* gas-phase dissociation RhCp(CO)2 → Rh(CO)2 + Cp: PBE0-D3(BJ)//ωB97X-D3(BJ) (remark: not checked against measurements) bond dissociation energy at 0 K 3.69 eV
* reaction SbI2(g) → SbI(g) + I(g): ωB97M-V//ωB97X-D3(BJ) (remark: not checked against measurements) bond dissociation energy at 0 K 1.94 eV
* MoCl(CO) → MoCl + CO (gas phase): CCSD(T)//ωB97X-D3(BJ) (remark: not checked against measurements) bond dissociation energy at 0 K 1.41 eV
* the gas-phase dissociation MoCpH(CO) → MoCpH + CO: r²SCAN-D4//ωB97X-D3(BJ) (remark: not checked against measurements; a ground state's spin is unsure) bond dissociation energy at 0 K 2.09 eV
* gas-phase dissociation MoCp2Me → MoCp2 + CH3: PBE0-D3(BJ)//ωB97X-D3(BJ) (remark: not checked against measurements) bond dissociation energy at 0 K 1.73 eV
* gas-phase dissociation AlMe(SH) → Al(SH) + CH3: B2GP-PLYP-D3(BJ)//ωB97X-D3(BJ) (remark: not checked against measurements) bond dissociation energy at 0 K 1.69 eV
* gas-phase dissociation Hf(EtCp) → Hf + EtCp: ωB97M-V//ωB97X-D3(BJ) (remark: not checked against measurements; an atom's spin-orbit lowering may be too small) bond dissociation energy at 0 K 4.16 eV
* reaction SF5(g) → SF4(g) + F(g): r²SCAN-D4//ωB97X-D3(BJ) (remark: not checked against measurements) bond dissociation energy at 0 K 2.01 eV
* the gas-phase dissociation AlEtCl → AlEt + Cl: PBE0-D3(BJ)//ωB97X-D3(BJ) (remark: not checked against measurements) bond dissociation energy at 0 K 3.79 eV
* reaction SiFClI2(g) → SiFI2(g) + Cl(g): CCSD(T)//ωB97X-D3(BJ) (remark: not checked against measurements) bond dissociation energy at 0 K 4.53 eV
* the gas-phase dissociation IrCp(CO)(SMe2) → IrCp(CO) + Me2S: ωB97M-V//ωB97X-D3(BJ) (remark: not checked against measurements; a ground state's spin is unsure) bond dissociation energy at 0 K 2.11 eV
* the gas-phase dissociation Si(CF3)Cl3 → Si(CF3)Cl2 + Cl: PBE0-D3(BJ)//ωB97X-D3(BJ) (remark: not checked against measurements) bond dissociation energy at 0 K 4.62 eV
* reaction WO2I2(g) → WO2I(g) + I(g): PBE0-D3(BJ)//ωB97X-D3(BJ) (remark: not checked against measurements) bond dissociation energy at 0 K 3.29 eV
* reaction SiFClI(g) → SiClI(g) + F(g): r²SCAN-D4//ωB97X-D3(BJ) (remark: not checked against measurements) bond dissociation energy at 0 K 4.91 eV
* the gas-phase dissociation Zr(MeCp)(OMe) → Zr(OMe) + MeCp: ωB97M-V//ωB97X-D3(BJ) (remark: not checked against measurements) bond dissociation energy at 0 K 4.34 eV
* reaction IrI(CO)2(g) → Ir(CO)2(g) + I(g): B2GP-PLYP-D3(BJ)//ωB97X-D3(BJ) (remark: not checked against measurements; includes a large, rough spin-orbit shift) bond dissociation energy at 0 K 2.95 eV
* fragmentation of IBr into iodine and bromine atoms in the vapor phase: PBE0-D3(BJ)//ωB97X-D3(BJ) (remark: not checked against measurements) bond dissociation energy at 0 K 1.80 eV
* reaction MnOCl2(g) → MnCl2(g) + O(g): r²SCAN-D4//ωB97X-D3(BJ) (remark: not checked against measurements) bond dissociation energy at 0 K 3.29 eV
* reaction SnBr4(g) → SnBr3(g) + Br(g): B2GP-PLYP-D3(BJ)//ωB97X-D3(BJ) (remark: not checked against measurements) bond dissociation energy at 0 K 2.92 eV
* reaction SO2(OH)(g) → SO(OH)(g) + O(g): CCSD(T)//ωB97X-D3(BJ) (remark: not checked against measurements) bond dissociation energy at 0 K 3.75 eV
* the gas-phase dissociation Ga(hfac) → Ga + hfac, hfac: hexafluoroacetylacetonato: r²SCAN-D4//ωB97X-D3(BJ) (remark: not checked against measurements) bond dissociation energy at 0 K 4.61 eV
* the gas-phase dissociation CrMe2 → CrMe + CH3: ωB97M-V//ωB97X-D3(BJ) (remark: not checked against measurements) bond dissociation energy at 0 K 2.06 eV
* gas-phase dissociation Ir(EtCp)(cod) → Ir(EtCp) + cod, cod: 1,5-cyclooctadiene: r²SCAN-D4//ωB97X-D3(BJ) (remark: not checked against measurements) bond dissociation energy at 0 K 5.26 eV
* the gas-phase dissociation SnF3(NH2) → SnF2(NH2) + F: PBE0-D3(BJ)//ωB97X-D3(BJ) (remark: not checked against measurements) bond dissociation energy at 0 K 4.46 eV
* gas-phase dissociation ZnEtF → ZnF + C2H5: PBE0-D3(BJ)//ωB97X-D3(BJ) (remark: not checked against measurements) bond dissociation energy at 0 K 2.88 eV
* gas-phase dissociation isoprene → CH3C(CH2)CHCH + H, parent molecule: 2-methyl-1,3-butadiene: ωB97M-V//ωB97X-D3(BJ) (remark: not checked against measurements) bond dissociation energy at 0 K 4.72 eV
* (LiI)2(g) → 2 LiI(g): ωB97M-V//ωB97X-D3(BJ) (remark: not checked against measurements) bond dissociation energy at 0 K 1.89 eV
* gas-phase dissociation tmeda → (CH3)2NCH2CH2N(CH2)CH3 + H, parent molecule: tetramethylethylenediamine: PBE0-D3(BJ)//ωB97X-D3(BJ) (remark: not checked against measurements) bond dissociation energy at 0 K 3.70 eV
* gas-phase dissociation BHEt2 → BHEt + C2H5: CCSD(T)//ωB97X-D3(BJ) (remark: not checked against measurements) bond dissociation energy at 0 K 4.28 eV
* the gas-phase dissociation MeCpH → MeCp + H, parent molecule: 1-methylcyclopentadiene: ωB97M-V//ωB97X-D3(BJ) (remark: not checked against measurements) bond dissociation energy at 0 K 3.38 eV
* the gas-phase dissociation BF3(OH2) → BF3 + H2O: PBE0-D3(BJ)//ωB97X-D3(BJ) (remark: not checked against measurements) bond dissociation energy at 0 K 0.31 eV
* the gas-phase dissociation AsCl2(NCO) → AsCl(NCO) + Cl: PBE0-D3(BJ)//ωB97X-D3(BJ) (remark: not checked against measurements) bond dissociation energy at 0 K 3.17 eV